* Ag₂Cr₂O₇ (space group P1̄): HSE06 calculated smallest direct band-gap energy E_g,dir 2.49 eV, calculated SOC-corrected band gap 2.42 eV
* AgO₈V₃ (space group C2/m): r2SCAN NN V–O separation 1.63 Å, NN Ag–O separation 2.18 Å